Computed values

Calculations on Sr2NiPt5Ga8 [I4/mmm] (close pair) with PBEsol (remark: doubtful) yield a density of states within about 0.4 eV of the Fermi energy of 0.447 states/eV per atom. With HSE12s, we obtain for the neutral Si self-interstitial in tetragonal Ba$_2$Pt$_3$ZnSi$_4$ [No. 115] (30-atom cell) a density of states within about 0.4 eV of the Fermi energy of 0.341 states/eV per atom. Calculations on Mg6VFeO8 [P4/mmm] with PBEsol yield a density of states within about 0.4 eV of the Fermi energy of 0.293 states/eV per atom, a spin polarisation near the Fermi level of -12.33 % and a maximum spin magnetic moment on a single atom of 3.190 μB. With PBEsol, we obtain for tetragonal RhAl$_2$ [No. 139] (remark: doubtful: it relaxed to a cell whose proportions differ from the given one's by over 8%) a density of states within about 0.4 eV of the Fermi energy of 0.326 states/eV per atom. With LDA, we obtain for a neutral Ag vacancy in orthorhombic SrAgIn$_2$ [No. 63] (32-atom cell) a density of states within about 0.4 eV of the Fermi energy of 0.431 states/eV per atom. With HSE06, we obtain for Ca2Ni3CuSi2 [P3m1] a density of states within about 0.4 eV of the Fermi energy of 0.378 states/eV per atom. With rev-vdW-DF2, we obtain for monoclinic Nb$_2$Mo$_3$Se$_{10}$ [No. 8] a density of states within about 0.4 eV of the Fermi energy of 0.317 states/eV per atom. With HSE06, we obtain for Ca7Pd2Au2 [Imm2] a density of states within about 0.4 eV of the Fermi energy of 0.441 states/eV per atom. Calculations on La2Rh4AlGe3 [P-4m2] with vdW-DF-cx yield a density of states within about 0.4 eV of the Fermi energy of 0.648 states/eV per atom. Calculations on an Al-for-Ni substitution in L10 NiPt (1 in 16) with SOGGA yield a density of states within about 0.4 eV of the Fermi energy of 1.459 states/eV per atom, a spin polarisation near the Fermi level of -35.15 %, a net μ$_{spin}$ per cell of 15.05 μB and a maximum spin magnetic moment on a single atom of 0.712 μB. Calculations on trigonal ZrNb$_2$MoS$_8$ [No. 156] with rVV10 yield a density of states within about 0.4 eV of the Fermi energy of 0.425 states/eV per atom, a spin polarisation near the Fermi level of -7.78 % and a maximum spin magnetic moment on a single atom of 0.299 μB. With HSE06, we obtain for cubic HfNi$_4$Au [No. 216] a density of states within about 0.4 eV of the Fermi energy of 0.431 states/eV per atom. Calculations on monoclinic CaAg$_6$Al$_6$ [No. 12] with HSE06 yield a density of states within about 0.4 eV of the Fermi energy of 0.246 states/eV per atom. With N12-SX, we obtain for a Cl-for-P substitution (site 3 of 8) in trigonal TaNbMo$_2$P$_4$ [No. 156] (4.17% Cl) a density of states within about 0.4 eV of the Fermi energy of 0.365 states/eV per atom. Calculations on Ta4RhSn [I422] with BLYP yield a density of states within about 0.4 eV of the Fermi energy of 0.881 states/eV per atom. Calculations on a neutral Ni-on-As antisite defect in orthorhombic NiSbAs [No. 31] (24-atom cell) with r2SCAN yield a density of states within about 0.4 eV of the Fermi energy of 0.420 states/eV per atom. Calculations on a Sb-for-Te substitution (site 4 of 5) in monoclinic Hf$_2$Pt$_2$Se$_3$Te$_5$ [No. 8] (20% Sb) with r2SCAN yield a density of states within about 0.4 eV of the Fermi energy of 0.230 states/eV per atom. Calculations on a Nb-for-Pa substitution in fluorite protactinium(IV) oxide (1 in 8) with HSE06 yield a density of states within about 0.4 eV of the Fermi energy of 0.415 states/eV per atom. With PBEsol, we obtain for orthorhombic ordered Sn$_{0.125}$Ge$_{0.625}$Si$_{0.25}$ [No. 25] a density of states within about 0.4 eV of the Fermi energy of 0.041 states/eV per atom. With HSE06, we obtain for a Si-for-C substitution (next to 4 Mo and 2 W) in orthorhombic ordered W$_{0.5}$Mo$_{0.5}$C [No. 44] (1 in 16) a density of states within about 0.4 eV of the Fermi energy of 0.156 states/eV per atom. Calculations on MoCr2 [Fd-3m] with vdW-DF2 yield a density of states within about 0.4 eV of the Fermi energy of 1.347 states/eV per atom. With vdW-DF2, we obtain for tetragonal FeNi$_6$Ge [No. 123] a density of states within about 0.4 eV of the Fermi energy of 0.880 states/eV per atom, a spin polarisation near the Fermi level of -32.97 % and a maximum spin magnetic moment on a single atom of 2.752 μB. Calculations on a neutral Hf-on-Ru antisite in Hf2MoRu [P4/mmm] (32-atom cell) with PBEsol yield a density of states within about 0.4 eV of the Fermi energy of 0.893 states/eV per atom. Calculations on monoclinic HfNbNiSi$_2$ [No. 12] with LDA yield a density of states within about 0.4 eV of the Fermi energy of 0.512 states/eV per atom. Calculations on a neutral In vacancy in cubic Mg$_6$In$_2$N [No. 225] (72-atom cell) with r²SCAN+D3(BJ)-ATM yield a density of states within about 0.4 eV of the Fermi energy of 0.362 states/eV per atom. Calculations on In substituting for Ag (next to 1 Ag and 11 Pt) in Pt13Ag3 [Amm2] (1 in 6) with HSE06 yield a density of states within about 0.4 eV of the Fermi energy of 0.807 states/eV per atom. With r2SCAN, we obtain for Cu substituting for Ni in TiNiSb [F-43m] (1 in 8) a density of states within about 0.4 eV of the Fermi energy of 1.135 states/eV per atom. Calculations on a neutral Si-on-Sn antisite (next to 4 Sn) in SiSn [P2/m] (24-atom cell) with LDA yield a density of states within about 0.4 eV of the Fermi energy of 0.133 states/eV per atom. With rev-vdW-DF2, we obtain for Mo substituting for Mn (next to 4 Co and 4 Mn) in inverse Heusler Mn2CoGa [F-43m] (1 in 16) (remark: doubtful) a density of states within about 0.4 eV of the Fermi energy of 0.574 states/eV per atom, a spin polarisation near the Fermi level of 54.77 %, a net μ$_{spin}$ per cell of 15.19 μB and a maximum spin magnetic moment on a single atom of 2.600 μB. With r2SCAN, we obtain for a Ta-for-Zr substitution (12-fold site) in monoclinic Zr$_3$Cu$_4$Si$_4$ [No. 12] (1 in 9) a density of states within about 0.4 eV of the Fermi energy of 0.411 states/eV per atom. Calculations on triclinic Hf$_4$TaSe$_{10}$ [No. 2] with HSE06+D3(BJ) yield a density of states within about 0.4 eV of the Fermi energy of 0.217 states/eV per atom. Calculations on Mo substituting for Ta (site 1 of 2) in Ta3Nb5N8 [P-6m2] (11.1% Mo) with BEEF-vdW yield a density of states within about 0.4 eV of the Fermi energy of 0.184 states/eV per atom.